single-silanol-terminated (101) surface of α-cristobalite SiO2 with a hydroxyl density of 4.9 nm⁻², etch step (*CH2)SiF2(CH3) + HCl(g) → *CH3 + SiClF2(CH3)(g) (HCl breaking the last Si-C back bond), supercell cross-section 1.63 nm² / transition-state theory on RPBE//r2SCAN+rVV10 (remark: r2SCAN+rVV10 missed its lab check on barriers) / log10 of the elementary-step rate per free surface site in s⁻¹ from the gas at p = 1 Torr and T = 25 °C -29.5 / log10 of the elementary-step rate per free surface site in s⁻¹ from the gas at p = 1 Torr and T = 250 °C -15.8 / log10 of the elementary-step rate per free surface site in s⁻¹ from the gas at p = 1 Torr and T = 600 °C -8.4
amorphous InGaZnO4 generated with a cooling rate of 270 K/ps, O atom (neighbours Ga at 1.87 Å (which has 4 O), Ga at 1.88 Å (4 O), In at 2.20 Å (6 O)), sample 2, generated by quenching, no defect introduced / r2SCAN (remark: not checked against measurements; a learned potential made the glass) / O 1s binding energy shift without final-state effects, relative to the O average in the defect-free film 0.07 eV
amorphous Si4O5N2, one Ar atom, at one cell's bottleneck, in a ring of 7 Si, 3 N and 4 O atoms, centred 2.16 Å from the nearest atom of the undisturbed glass, closest contact Ar to O 2.50 Å / r2SCAN on r2SCAN+rVV10 geometries (remark: not checked against measurements; a learned potential made the glass) / activation energy for permeation, from the gas phase to the top of the easiest path through the glass 2.79 eV / diffusion barrier (highest point on the lowest-barrier path through the glass, relative to the lowest-energy site) 2.58 eV
CH2C(O)O adsorbed on Mo(110) / r2SCAN+rVV10//rev-vdW-DF2 (remark: the same calculation in rev-vdW-DF2 missed its lab check) / formation energy relative to CH4(g), H2O(g) and H2(g) 0.75 eV
amorphous In-Zn-O with In:Zn = 2:1, Zn atom (bonded to 4 O; 3.23 Å from the defect) at an O vacancy (charge +2; the missing O was bonded to 3 In and 1 Zn; nearest metals In at 2.1 Å, In at 2.2 Å, Zn at 2.3 Å, In at 2.7 Å and Zn at 3.2 Å) / LAK on r2SCAN geometries (remark: such values missed their lab check; a learned potential made the glass; includes a lasting rearrangement of the glass) / ⁶⁷Zn C_Q 38.1 MHz
aqueous-phase Si–N bond cleavage by H2O, aided by F⁻, in the SiN_x model cluster Si(NH2)2(OH)-NHSiH3, with 3 extra explicit water molecules and 1 M etchant, via an associative route / LC-ωPBE-D3(BJ)/SMD//B3LYP-D4 (remark: this method missed its lab check; in ωB97M-V/SMD it lies below a neighboring minimum, so is no barrier from that side) / free energy of the third activated complex (H transfer) relative to the sum of the individual reactant free energies at 25 °C 51.4 kJ mol⁻¹ / ΔG(TS4) vs. separated reactants (H transfer, 25 °C) 50.8 kJ mol⁻¹
wurtzite AlN in P63mc, Mn on Al's site, neutral, 4 unpaired electrons, 1e20 defects/cm³ / PBEsol (partly with r2SCAN force constants) + T-matrix and Boltzmann transport (remark: the same calculation in r2SCAN missed its lab check; leaves out scattering by the defect's spin or reorientation; sensitive to a small gap between the defect's levels) / lattice thermal conductivity perpendicular to the c axis at 300 K 123 W/(m·K) / phonon thermal conductivity parallel to the c-axis at T = 300 K 130 W/(m·K)
monoclinic hafnium oxide, phosphorus-for-oxygen substitution (PO), 1×10²⁰ cm⁻³ defects of net charge +5, phosphorus displaced on relaxation to a quasi-interstitial position by the empty threefold oxygen site, scattering by free electrons and holes omitted / HSE06 (partly with r2SCAN force constants) + T-matrix and Boltzmann transport (remark: the same calculation in r2SCAN missed its lab check on dopants that give free carriers; the defect's scattering is probably a little low; the host's anharmonic force constants fit less well than usual) / mean defect scattering rate of 1.5 THz phonons 17 ns⁻¹ / mean defect scattering rate of 2 THz phonons 57 ns⁻¹ / mean defect scattering rate of 3 THz phonons 140 ns⁻¹ / mean defect scattering rate of 4 THz phonons 160 ns⁻¹ / mean defect scattering rate of 6 THz phonons 190 ns⁻¹ / mean defect scattering rate of 8 THz phonons 200 ns⁻¹
(0001) face of beta-Si3N4 carrying 6.0 NH2 and 6.0 NH groups per square nanometer, etch step (*N)2(*NH)GeF + H2O(g) → (*N)2GeF(OH)···*NH2 (H2O adding across the Ge-N back bond (to *NH); Ge in place of the reacting Si atom), supercell cross-section 1.50 nm² / rev-vdW-DF2//r2SCAN+rVV10 (remark: r2SCAN+rVV10 missed its lab check on barriers) / reaction barrier measured from the adsorbed initial state 1.30 eV / barrier height relative to the separated reactants 0.85 eV / E_a,rev 0.65 eV
amorphous In-Ga-Zn oxide (In:Ga:Zn = 1:1:4), O atom (bonded to 2 Ga and 2 Zn; 3.33 Å from the defect) at interstitial H (charge +1; as a hydroxyl; nearest metals Zn at 2.4 Å, Ga at 2.5 Å, Zn at 2.7 Å, Zn at 2.7 Å and Zn at 2.7 Å) / r2SCAN (remark: not checked against measurements; a learned potential made the glass; includes a lasting rearrangement of the glass; without the cell's charged background, about 0.2 eV higher per unit of positive charge; with the core hole its sign may differ) / O 1s binding energy shift without final-state effects, relative to the O average in the defect-free film 0.85 eV / defect-induced initial-state shift in the O 1s binding energy of the same atom -0.12 eV
tungsten carbide in #187, vacancy-assisted manganese migration, on the W sublattice, in a pair with one W vacancy / optB86b-vdW on r2SCAN geometries (remark: not checked against measurements; activation energies built on it missed their lab check) / migration energy in the (001) plane 3.84 eV / upper bound on the barrier to 3D long-range migration, E_m 4.15 eV / energy of the highest solute–vacancy exchange transition state above the lowest-energy solute–vacancy pair 3.00 eV
amorphous TiO2 with 4.1 OH per 100 Å² of surface, reaction HfCp2Cl2 → Hf(C5H5)2Cl* + Cl* (HfCp2Cl2 = dichlorobis(cyclopentadienyl)hafnium), simulation cell cross-section 1.46 nm² / HSE06-D3(BJ)//r2SCAN+rVV10 (remark: r2SCAN+rVV10 missed its lab check on barriers; one patch of a glass that a learned potential made) / energy barrier with respect to the adsorbed state 0.09 eV / TS energy relative to separated reactants -1.57 eV
Ir(acac)(CO)2/N2O thermal ALD process for Ir on Ir(111), doses: 10 Pa for 2 s then 100 Pa for 10 s, with 5 s purges, acac: acetylacetonate / a mean-field microkinetic model on optB88-vdW//rev-vdW-DF2 (worse than guessing on published processes) (remark: this model missed its lab check; the model has no sink for the precursor's carbon, so any that stays limits growth; no sign that the precursor is stable; near this end, the outcome rests on a by-product's vapour pressure, which is very unsure) / high-temperature end of the ALD window for a scan from 50 to 400 °C 325 °C
HfSi2 in Cmcm, 0.2 at.% excess Si / PBEsol + transition-state theory with r2SCAN vibrations (remark: the same calculation in r2SCAN missed its lab check on diffusion in compounds; a lower path may exist) / Arrhenius activation energy of the b-axis net-transport diffusion coefficient (not the tracer one) of Si at 300 °C 3.00 eV / log10 D_Si (cm²/s) at 100 °C, ∥ b, net transport, not tracer -40.8 / log10 D_Si (cm²/s) at 300 °C, ∥ b, net transport, not tracer -26.7 / log10 D_Si (cm²/s) at 400 °C, ∥ b, net transport, not tracer -22.8
the gas-phase dissociative electron attachment e⁻ + TaF4(OtBu) → TaF3(OtBu) + F⁻ / r2SCAN-D4//ωB97X-D3(BJ) (remark: not checked against measurements) / 0 K thermochemical threshold energy 2.87 eV
initially clean InP(110) after adsorption of 2.7 H atoms per nm², 1.47 nm^2 surface supercell / r2SCAN+rVV10 (remark: from a provisional projection) / ⟨ICOHP⟩ of intact In–P back bonds, before modification, surface In sites taking up 1 added H -4.89 eV / average In-P back-bond ICOHP after surface modification (unbroken bonds, surface In with 1 added H) -4.16 eV
otherwise clean Si(001)-2×1, with its top layer of Ge, reaction GeH2* → GeH* + H* (decomposition of an adsorbed fragment; the group's H moves to a surface Ge atom that is bonded to its site) bridging neighbouring atoms of two dimers in one row (Ge and Ge), 2.36 nm² cell / rev-vdW-DF2//r2SCAN+rVV10 (remark: r2SCAN+rVV10 missed its lab check on barriers; a lower path may exist; the reference surface relaxed to a lower form) / barrier height 0.95 eV / E_a,rev 0.97 eV
HfO2 + 3.12 at.% Mg (cation basis), orthorhombic Pbca, antipolar, with 1.56% of O sites empty to balance the dopant charge, epitaxially strained to the (111) plane of the polar phase at -3% biaxial strain, in its own lowest-energy orientation, single Hf31MgO63 SQS / r2SCAN+rVV10 / effective coordination number of magnesium 5.7 / average first-shell bond length of Mg 2.089 angstrom / effective coordination number of hafnium 6.7 / average first-shell bond length of Hf 2.109 angstrom / effective coordination number of oxygen 3.4 / average first-shell bond length of O 2.108 angstrom
tetragonal (P42/nmc) ZrO2 doped with La on 6.25% of the cation sites, with compensating vacancies on 1.56% and uncompensated vacancies on 3.12% of the O sites, zero stress, one Zr30La2O61 special quasirandom structure (SQS) / r2SCAN+rVV10 (remark: not checked against measurements) / pseudocubic short-axis length 5.111 angstrom / intermediate axis length of the pseudocubic unit cell 5.117 angstrom / maximum pseudocubic lattice parameter 5.215 angstrom
an extra N atom in amorphous MoN, in one cell, at the most stable site, with nearby atoms Mo 1.99, Mo 2.12, Mo 2.18, Mo 2.21, Mo 2.26 Å away / r2SCAN (remark: a learned potential made the glass) / nitrogen vibrational wavenumber in the fixed host (lowest of three modes) 436 cm⁻¹ / vibrational wavenumber of N in the frozen host (intermediate of three modes) 519 cm⁻¹ / highest of the three normal-mode frequencies of nitrogen in a rigid host 601 cm⁻¹
β-molybdenum disilicide in #180, hydrogen interstitial (H(i)), growth conditions chosen to minimise the dopant's formation energy, H chemical potential -0.71 eV referenced to the element / r2SCAN with HSE06 band edges (remark: an unsure finite-size correction; not checked against measurements) / ΔE_f(q = +1) with the Fermi energy at the VBM 2.29 eV / ΔE_f(q = -1) with the Fermi energy at the VBM 4.01 eV / formation energy for E_F in the middle of the band gap 2.56 eV
initially pristine wurtzite ZnO(10-10) with HBr adsorbed at 3.0 nm⁻², 1.34 nm^2 surface supercell / HSE06//r2SCAN+rVV10 / surface-modification-induced change in vacuum level relative to the electrostatic potential at the slab center 0.49 eV
gas-phase reaction Hf(CH3O)(MeCp)2(CH3) + cyclo[NHSiH2NHSiH2] → Hf(cyclo[NSiH2NHSiH2])(MeCp)2(CH3) + CH3OH, second reactant: a molecular model of a silazane ring of two Si; surface modeled: silicon nitride / transition-state theory with Eckart tunneling on PW6B95-D3(BJ)//ωB97X-D3(BJ) (remark: not checked against measurements; a structure keeps a stray imaginary mode; part of the path wasn't followed, so the barrier may be higher) / log10 rate constant (cm3 molecule-1 s-1, 100 °C, high-P limit) -22.9 / log10 rate constant (cm3 molecule-1 s-1, 200 °C, high-P limit) -21.7 / log10 rate constant (cm3 molecule-1 s-1, 300 °C, high-P limit) -20.8 / log10 rate constant (cm3 molecule-1 s-1, 400 °C, high-P limit) -20.1
thermally driven atomic layer deposition of TiSi2 on TiSi2(111) (C54 phase, Si termination) with the Ti(C6H6)2 half-cycle followed by the SiH4 half-cycle, doses: 10 Pa for 2 s then 100 Pa for 10 s, with 5 s purges / a mean-field microkinetic model on rev-vdW-DF2 (worse than guessing on published processes) (remark: this model missed its lab check; the model has no sink for the precursor's carbon, so any that stays limits growth; saturation is unsure, as dense layers rebuild the surface; no growth of TiSi2, with solid SiC favoured; that may be false, as this functional puts deposition too far uphill; not yet steady) / net Si atom uptake per ALD cycle at 200 °C 0.019 atoms/nm² / net Ti atom uptake per ALD cycle at 200 °C 0.0097 atoms/nm²